Calculated properties

HSE gives antimony replacing titanium (site 1 of 2) in BaSr2Ti3O9 (space group P-3m1, No. 164) (site fraction 1/9) a calculated largest gap near EF of 3.338 eV, a calculated HOMO-LUMO gap of 0.000 eV, a net μ_spin per cell of 1 μB and a maximum atom-resolved spin moment of 0.113 μB. GGA-PBEsol gives HfTiB2 (space group Pmn21, No. 31) (remark: without LO-TO splitting) a highest phonon wavenumber at q = 0 (without LO–TO splitting) of 725 1/cm. GGA-PBE predicts that the (11-20) Al2GaP2As surface (space group P3m1, No. 156) (7.9 Å slab) has an E_vac − E_VBM of 5.5 eV. GGA-PBE predicts that a (0001) slab of quartz (SiO2) (space group P3121, No. 152) (5.5 Å slab) has an E_vac − E_VBM of 8.5 eV. As measured, SiO2 (amorphous) has an ionisation energy of 9.4 eV. r²SCAN+rVV10 gives an ultrathin sheet of In4TeSeS2 (space group Cm, No. 8) (1 monolayer) (remark: doubtful) an electron affinity χ of 4.3 eV. SevenNet-l3i5 (machine-learned potential) predicts that a (0 0 1) slab of wilkmanite (Ni3Se4) (5.3 Å slab) has an E_surf of 0.6 J/m². PBE+D3 predicts that Zn8S7Te (space group P3m1, No. 156) has a calculated HOMO-LUMO gap of 0.177 eV. rev-vdW-DF2 gives the (010) surface of V2NbTa2C5 (space group Immm) (6.6 Å film) (remark: doubtful: it includes the strain energy of another functional's geometry) an E_surf of 1.8 J/m². GGA-PBEsol gives a neutral Cu interstitial in Al2Cu (space group P-3m1) (27-atom cell, Cu-rich) (remark: doubtful: it includes the strain energy of another functional's geometry) an E_form of 1.0 eV. MACE-MPA-0 (machine-learned potential) predicts that the (11-20) surface of ZnCd2Se2Te (space group P3m1) (8.8 Å film) has an E_surf of 0.2 J/m². r²SCAN predicts that a neutral Mo vacancy in CrMoCN (space group P-6m2) (32-atom cell) has a mean density of states in a window of roughly ±0.4 eV centred on EF of 0.367 states/eV per atom. GGA-PBEsol predicts that the (1 0 0) LiBeAs surface (space group P4/nmm, No. 129) (11.2 Å slab) has a mean nearest-neighbour (NN) spacing of 2.375 Å, a distance between the top and bottom atomic planes of the slab of 9.438 Å and a shortest interatomic distance d_min of 2.181 Å. PET-OMat-S (machine-learned potential) gives the neutral ruthenium self-interstitial in RuNi2Si6 (space group Immm, No. 71) (36-atom supercell, referenced to the pure elements) an E_form of -0.8 eV. GGA-PBEsol predicts that the (0 0 1) W3GeSi5 surface (space group C2, No. 5) (6.6 Å slab) has an E_vac − EF of 4.4 eV. r²SCAN gives B20 RhSi (space group P213) a lattice constant a of 4.686 Å. When it is measured, a = 4.673 Å (B20). r²SCAN predicts that La substituting for Sr in Sr2NiTeO6 (space group I4/m) (1 in 10) (remark: not the ground state) has a net μ_spin per cell of 9.074 μB and a maximum atom-resolved spin moment of 1.576 μB.